Q: What does r²SCAN give for Li2HfPd2 [I4/mmm]?
A: The average Bader volume of Li is 3.8 Å³, the average Bader volume of Hf is 13.5 Å³ and the average Bader volume of Pd is 30.0 Å³.